Simulation summary

Q: What does HSE06+D3 give for an atomically thin sheet of MoSSe (Pmmn, #59) (2 layers thick)?
A: The electron affinity is 3.94 eV.